Calculated properties

According to MS-PBEl, a Ti-on-Hf substitution in Hf₂Ga₂Al (space group P4/mbm) (1 in 16) has a near-Fermi-level density of states (DOS, window half-width ≈ 0.4 eV) of 0.459 states/eV per atom.